transition-state theory on ωB97M-V//r2SCAN+rVV10 predicts that the reaction O-[C5H13O2Si]* + Hf(MeCp)2Me(OMe) → O-Hf(MeCp)2(OMe)* + [C5H13O2Si]Me (Hf(MeCp)2Me(OMe) = methoxo(methyl)bis(methylcyclopentadienyl)hafnium) at a full inhibitor layer of trimethoxy(propyl)silane (bound by Si(nPr)(OMe)3 + H* → SiC5H13O2* + CH4O; 2.8 per nm²), less one molecule per cell, on non-crystalline SiO$_2$ with 4.1 surface OH groups per square nanometer (1.45 nm² cell, gas at 10 Pa) (remark: not checked against measurements; a spectator ligand has slipped on or left its metal; an unconfirmed saddle; one patch of a glass that a learned potential made; the slab has a lower form; with estimated vibrations) has a common logarithm of the forward reaction rate coefficient (per second, from the adsorbed state) at 250 °C of -11.4.